First-principles data

Compound & Symmetry & Theory & Result \\
\hline
Ca2TiO4 & I4/mmm & r2SCAN & Ti–O nearest-neighbor distance 1.91 angstrom; Ca–O nearest-neighbor distance 2.24 angstrom \\
Ti5Ba2O9 & Pmm2 & r2SCAN+U & Ti–O nearest-neighbor distance 1.87 angstrom; Ba–O nearest-neighbor distance 2.82 angstrom \\
AlGaSrSe4 & P4/nbm & r2SCAN+rVV10 & Al–Se nearest-neighbor distance 2.40 angstrom; Ga–Se nearest-neighbor distance 2.42 angstrom; Sr–Se nearest-neighbor distance 3.26 angstrom \\
α-V2Sr2O7 & - & r2SCAN & V–O nearest-neighbor distance 1.66 angstrom; Sr–O nearest-neighbor distance 2.48 angstrom \\
CuDyOSe & P4/nmm & r2SCAN & Dy–O nearest-neighbor distance 2.23 angstrom; Cu–Se nearest-neighbor distance 2.50 angstrom \\
ScCu2LaO2Se2 & P4mm & r2SCAN & Sc–O nearest-neighbor distance 2.12 angstrom; La–O nearest-neighbor distance 2.38 angstrom; Cu–Se nearest-neighbor distance 2.46 angstrom \\
TaGaO4 & C2/m & r2SCAN & Ta–O nearest-neighbor distance 1.79 angstrom; Ga–O nearest-neighbor distance 1.89 angstrom \\
Ba2SrZr2O7 & I4/mmm & r2SCAN & Zr–O nearest-neighbor distance 2.08 angstrom; Ba–O nearest-neighbor distance 2.64 angstrom; Sr–O nearest-neighbor distance 2.91 angstrom \\
TaO(PO4) & P4/n & r2SCAN & P–O nearest-neighbor distance 1.53 angstrom; Ta–O nearest-neighbor distance 1.81 angstrom \\
VCsBr3 & P63/mmc & r2SCAN+U+rVV10 & V–Br nearest-neighbor distance 2.64 angstrom; Cs–Br nearest-neighbor distance 3.77 angstrom \\
CdHgTe2 & Cm & r2SCAN+rVV10 & Cd–Te nearest-neighbor distance 2.82 angstrom; Hg–Te nearest-neighbor distance 2.83 angstrom \\
IrBiTe & P213 & r2SCAN & Ir–Te nearest-neighbor distance 2.68 angstrom; Bi–Ir nearest-neighbor distance 2.75 angstrom \\